the reaction Si2Cl6* → SiCl2SiCl3* + Cl* on Si-terminated CoSi2(111) precovered with 2.7 Co per nm², 1.12 nm² cell by RPBE//rev-vdW-DF2 (remark: DFT didn't follow the whole path; the saddle is mainly another motion than the bond's breaking; it binds differently on the clean surface) => transition-state energy relative to that on the clean surface, both referenced to the gas phase -1.21 eV